Computed values

Q: What does r2SCAN+rVV10 shifted to the HSE06 gap give for C4H6ClCuN10 (space group P2/c)?
A: The n at 589 nm is 1.59 and the α_dir(589 nm) is 28 per μm.

Task: estimate the DFT (r2SCAN) result for Mg₄Pt₄Sc₅ (space group I4/m, #87).
Answer: EFG Vzz (Pt) 22.1 ×10²¹ V/m² and asymmetry parameter η of the Pt EFG tensor 0.98

Task: estimate the DFT (r2SCAN) result for Ba₃Fe₂NbO₉ (space group P3̄m1, #164).
Answer: Curie-Weiss temperature θCW 172 K

Q: What does r2SCAN + spin-orbit coupling give for CoCrWO6 (space group P42nm)?
A: The MAE/V is 0.99 MJ/m³ and the magnetocrystalline energy is 0.56 meV per magnetic atom.

Task: estimate the DFT (r2SCAN) result for Cl₄CuGa (space group P4̄2c, #112).
Answer: root-mean-square displacement of Cu along one axis at 0 K 0.065 Å, root-mean-square displacement of Ga along one axis at 0 K 0.050 Å and root-mean-square displacement of Cl along one axis at 0 K 0.066 Å

Q: What does r2SCAN + spin-orbit coupling give for KCrF₃ (potassium trifluorochromate(II)) (space group P4/mmm, #123)?
A: The mL(Cr) with spins along the a direction is -0.010 μB.

Task: estimate the r2SCAN with HSE06 band edges result for Ta on Ti's site in brookite TiO2 (space group Pbca) (in the growth that favours it most) (remark: further charges may be stable).
Answer: E_f(q = +1, EF = E_VBM) -3.36 eV

Task: estimate the DFT (r2SCAN) result for NiMn2O6 (space group P-31m).
Answer: magnon stiffness constant D 1660 meV Å² and magnetic exchange stiffness (Aex) 16 pJ/m